Calculated properties

gas-phase reaction GaH2(OiPr) → GaH2(OH) + propene by transition-state theory on ωB97M(2)//PBE0-D3(BJ) (remark: not checked against measurements) -> log10(k∞/s⁻¹) at 200 °C -14.9, log10(k∞/s⁻¹) at 300 °C -9.9, log10(k∞/s⁻¹) at 400 °C -6.3
gas-phase reaction Ba(OtBu)2 → Ba(OH)(OtBu) + Me2C=CH2 by transition-state theory on ωB97M-V//PBE0-D3(BJ) (remark: not checked against measurements) -> log10(k∞/s⁻¹) at 200 °C -15.3, log10(k∞/s⁻¹) at 300 °C -10.3, log10(k∞/s⁻¹) at 400 °C -6.8
the gas-phase reaction Mo(OMe)4 → MoH(OMe)3 + HCHO by transition-state theory on ωB97M-V//PBE0-D3(BJ) (remark: not checked against measurements; the saddle lies below the separated products; a ground state's spin is unsure; the products need a change of spin) -> log10(k∞/s⁻¹) at 200 °C 1.7, log10(k∞/s⁻¹) at 300 °C 3.7, log10(k∞/s⁻¹) at 400 °C 5.2
gas-phase reaction Ti(NHMe)(NMe2)3 → TiH(NMe2)3 + HN=CH2 by transition-state theory on ωB97M-V//PBE0-D3(BJ) (remark: not checked against measurements) -> log10(k∞/s⁻¹) at 200 °C -10.0, log10(k∞/s⁻¹) at 300 °C -6.0, log10(k∞/s⁻¹) at 400 °C -3.2
the gas-phase reaction Pb(NEt2)2 → Pb(NHEt)(NEt2) + C2H4 by transition-state theory on CCSD(T)//PBE0-D3(BJ) (remark: not checked against measurements) -> log10(k∞/s⁻¹) at 200 °C -13.1, log10(k∞/s⁻¹) at 300 °C -8.5, log10(k∞/s⁻¹) at 400 °C -5.2
gas-phase reaction SeH(NEtMe) → Se + HNEtMe by transition-state theory on ωB97M(2)//PBE0-D3(BJ) (remark: not checked against measurements; the products need a change of spin) -> log10(k∞/s⁻¹) at 200 °C -2.5, log10(k∞/s⁻¹) at 300 °C 0.2, log10(k∞/s⁻¹) at 400 °C 2.1
gas-phase reaction SbH2(NHMe) → SbH + MeNH2 by transition-state theory on CCSD(T)//PBE0-D3(BJ) (remark: not checked against measurements; the products need a change of spin) -> log10(k∞/s⁻¹) at 200 °C -6.4, log10(k∞/s⁻¹) at 300 °C -2.9, log10(k∞/s⁻¹) at 400 °C -0.5
gas-phase reaction SnH3(NiPr2) → SnH4 + iPrN=CMe2 by transition-state theory on PBE0-D3(BJ) (remark: not checked against measurements) -> log10(k∞/s⁻¹) at 200 °C -12.6, log10(k∞/s⁻¹) at 300 °C -8.0, log10(k∞/s⁻¹) at 400 °C -4.8
gas-phase reaction Al(tBu)3 → AlH(tBu)2 + Me2C=CH2 by transition-state theory on ωB97M-V//PBE0-D3(BJ) (remark: not checked against measurements) -> log10(k∞/s⁻¹) at 200 °C -1.1, log10(k∞/s⁻¹) at 300 °C 1.4, log10(k∞/s⁻¹) at 400 °C 3.2
gas-phase reaction ZnMe(OiPr) → ZnHMe + Me2CO by transition-state theory on r²SCAN-D4//PBE0-D3(BJ) (remark: not checked against measurements) -> log10(k∞/s⁻¹) at 200 °C -0.5, log10(k∞/s⁻¹) at 300 °C 1.9, log10(k∞/s⁻¹) at 400 °C 3.6
gas-phase reaction Al(iBu)3 → AlH(iBu)2 + Me2C=CH2 by transition-state theory on CCSD(T)//PBE0-D3(BJ) (remark: not checked against measurements) -> log10(k∞/s⁻¹) at 200 °C 1.0, log10(k∞/s⁻¹) at 300 °C 3.3, log10(k∞/s⁻¹) at 400 °C 4.9
gas-phase reaction TeHF → Te + HF by transition-state theory on PBE0-D3(BJ) (remark: not checked against measurements; the products need a change of spin) -> log10(k∞/s⁻¹) at 200 °C -6.7, log10(k∞/s⁻¹) at 300 °C -3.2, log10(k∞/s⁻¹) at 400 °C -0.7
gas-phase reaction GaMe2(NEtMe) → GaHMe2 + MeN=CHMe by transition-state theory on ωB97M-V//PBE0-D3(BJ) (remark: not checked against measurements) -> log10(k∞/s⁻¹) at 200 °C -4.2, log10(k∞/s⁻¹) at 300 °C -1.2, log10(k∞/s⁻¹) at 400 °C 1.0
gas-phase reaction Ti(iPr)4 → TiH(iPr)3 + propene by transition-state theory on ωB97M-V//PBE0-D3(BJ) (remark: not checked against measurements) -> log10(k∞/s⁻¹) at 200 °C -0.2, log10(k∞/s⁻¹) at 300 °C 2.1, log10(k∞/s⁻¹) at 400 °C 3.8
gas-phase reaction Hf(NiPr2)4 → Hf(NHiPr)(NiPr2)3 + propene by transition-state theory on ωB97M-V//PBE0-D3(BJ) (remark: not checked against measurements) -> log10(k∞/s⁻¹) at 200 °C -17.7, log10(k∞/s⁻¹) at 300 °C -12.3, log10(k∞/s⁻¹) at 400 °C -8.5
gas-phase reaction Al(OtBu)3 → Al(OH)(OtBu)2 + Me2C=CH2 by transition-state theory on CCSD(T)//PBE0-D3(BJ) (remark: not checked against measurements) -> log10(k∞/s⁻¹) at 200 °C -14.5, log10(k∞/s⁻¹) at 300 °C -9.4, log10(k∞/s⁻¹) at 400 °C -5.9
gas-phase reaction AlH2F → AlH + HF by transition-state theory on CCSD(T)//PBE0-D3(BJ) (remark: not checked against measurements) -> log10(k∞/s⁻¹) at 200 °C -23.7, log10(k∞/s⁻¹) at 300 °C -17.2, log10(k∞/s⁻¹) at 400 °C -12.5
gas-phase reaction SbH2(OEt) → SbH + EtOH by transition-state theory on r²SCAN-D4//PBE0-D3(BJ) (remark: not checked against measurements; the products need a change of spin) -> log10(k∞/s⁻¹) at 200 °C -6.8, log10(k∞/s⁻¹) at 300 °C -3.3, log10(k∞/s⁻¹) at 400 °C -0.7
gas-phase reaction V(NtBu)(OiPr)3 → V(NtBu)H(OiPr)2 + Me2CO by transition-state theory on r²SCAN-D4//PBE0-D3(BJ) (remark: not checked against measurements; the saddle lies below the separated products) -> log10(k∞/s⁻¹) at 200 °C -6.4, log10(k∞/s⁻¹) at 300 °C -2.8, log10(k∞/s⁻¹) at 400 °C -0.3
gas-phase reaction GaH2(vinyl) → GaH + C2H4 by transition-state theory on CCSD(T)//PBE0-D3(BJ) (remark: not checked against measurements) -> log10(k∞/s⁻¹) at 200 °C -14.7, log10(k∞/s⁻¹) at 300 °C -9.8, log10(k∞/s⁻¹) at 400 °C -6.3
gas-phase reaction GaH2(tBu) → GaH3 + Me2C=CH2 by transition-state theory on ωB97M(2)//PBE0-D3(BJ) (remark: not checked against measurements) -> log10(k∞/s⁻¹) at 200 °C -3.5, log10(k∞/s⁻¹) at 300 °C -0.8, log10(k∞/s⁻¹) at 400 °C 1.2
gas-phase reaction AlCl2(NHiPr) → AlHCl2 + HN=CMe2 by transition-state theory on PBE0-D3(BJ) (remark: not checked against measurements; the saddle lies below the separated products) -> log10(k∞/s⁻¹) at 200 °C -0.6, log10(k∞/s⁻¹) at 300 °C 1.8, log10(k∞/s⁻¹) at 400 °C 3.6
gas-phase reaction Mo(O)HBr3 → MoOBr2 + HBr by transition-state theory on PBE0-D3(BJ)//ωB97M-V (remark: not checked against measurements; the products need a change of spin) -> log10(k∞/s⁻¹) at 200 °C 5.0, log10(k∞/s⁻¹) at 300 °C 6.5, log10(k∞/s⁻¹) at 400 °C 7.6
gas-phase reaction SiH3(NMe2) → SiH2 + HNMe2 by transition-state theory on r²SCAN-D4//PBE0-D3(BJ) (remark: not checked against measurements; the saddle lies below the separated products) -> log10(k∞/s⁻¹) at 200 °C -15.1, log10(k∞/s⁻¹) at 300 °C -10.1, log10(k∞/s⁻¹) at 400 °C -6.6
gas-phase reaction SiH2(NEt2)2 → SiH(NEt2) + HNEt2 by transition-state theory on PBE0-D3(BJ) (remark: not checked against measurements) -> log10(k∞/s⁻¹) at 200 °C -16.8, log10(k∞/s⁻¹) at 300 °C -11.6, log10(k∞/s⁻¹) at 400 °C -7.9
gas-phase reaction ZnCl(OMe) → ZnHCl + HCHO by transition-state theory on r²SCAN-D4//PBE0-D3(BJ) (remark: not checked against measurements) -> log10(k∞/s⁻¹) at 200 °C -3.3, log10(k∞/s⁻¹) at 300 °C -0.4, log10(k∞/s⁻¹) at 400 °C 1.6
gas-phase reaction AgEt → AgH + C2H4 by transition-state theory on r²SCAN-D4//PBE0-D3(BJ) (remark: not checked against measurements) -> log10(k∞/s⁻¹) at 200 °C -12.3, log10(k∞/s⁻¹) at 300 °C -7.8, log10(k∞/s⁻¹) at 400 °C -4.7
the gas-phase reaction GaH2(NHtBu) → GaH + tBuNH2 by transition-state theory on ωB97M(2)//PBE0-D3(BJ) (remark: not checked against measurements) -> log10(k∞/s⁻¹) at 200 °C -14.4, log10(k∞/s⁻¹) at 300 °C -9.5, log10(k∞/s⁻¹) at 400 °C -6.1
gas-phase reaction Ti(nBu)(NMe2)3 → TiH(NMe2)3 + C4H8, C4H8: 1-butene by transition-state theory on ωB97M-V (remark: not checked against measurements) -> log10(k∞/s⁻¹) at 200 °C -4.1, log10(k∞/s⁻¹) at 300 °C -1.2, log10(k∞/s⁻¹) at 400 °C 0.9
gas-phase reaction Nb(OiPr)5 → Nb(OH)(OiPr)4 + propene by transition-state theory on r²SCAN-D4//PBE0-D3(BJ) (remark: not checked against measurements) -> log10(k∞/s⁻¹) at 200 °C -10.3, log10(k∞/s⁻¹) at 300 °C -6.2, log10(k∞/s⁻¹) at 400 °C -3.2
gas-phase reaction WO2HBr → WO2 + HBr by transition-state theory on ωB97M(2)//PBE0-D3(BJ) (remark: not checked against measurements; the saddle lies below the separated products) -> log10(k∞/s⁻¹) at 200 °C -24.9, log10(k∞/s⁻¹) at 300 °C -17.6, log10(k∞/s⁻¹) at 400 °C -12.6
gas-phase reaction SnCl3(NHEt) → SnHCl3 + HN=CHMe by transition-state theory on ωB97M-V//PBE0-D3(BJ) (remark: not checked against measurements) -> log10(k∞/s⁻¹) at 200 °C -12.1, log10(k∞/s⁻¹) at 300 °C -7.7, log10(k∞/s⁻¹) at 400 °C -4.5